Crystal & System & Theory & Remark & Core-level Hf 4f7/2 binding-energy shift (relative to the substrate's own line) [eV] \\
\hline
bare monoclinic HfO2(-111) & surface Hf atom (bonded to 6 O, and to C of the adsorbate; 0.8 Å below the adsorbate-free surface's top heavy atom) beside intact adsorbed AlEt3, coverage 0.76 per nm² & PBEsol ΔSCF on r2SCAN+rVV10 geometries & its lab check passed, but had no case like this; less sure for a transition metal in a compound & 0.02 \\